First-principles data

- Ga2In4As3PSb2 [P1, triclinic]: r²SCAN+D3(BJ) E_mix (ref. In2GaAs2Sb and In2GaP2Sb, both Cm) -1.402 meV/atom